r²SCAN+rVV10 predicts that the reaction O-H* + Hf(MeCp)2Me2 → O-Hf(MeCp)2Me* + CH4 (Hf(MeCp)2Me2 = dimethylbis(methylcyclopentadienyl)hafnium) at a full inhibitor layer of acetic acid (bound by AcOH + OH* → C2H3O2* + H2O; 3.4 per nm²), less one molecule per cell, on non-crystalline SiO2 with 4.1 surface OH groups per square nanometer (slab cell with a surface area of 1.45 nm²) (remark: an unconfirmed saddle; one patch of a glass that a learned potential made; the slab has a lower form) has a reacting H-C distance at the transition state of 1.56 Å, a reacting Hf-O distance at the transition state of 2.47 Å, a reacting O-H distance at the transition state of 1.07 Å and a reacting Hf-C distance at the transition state of 2.47 Å.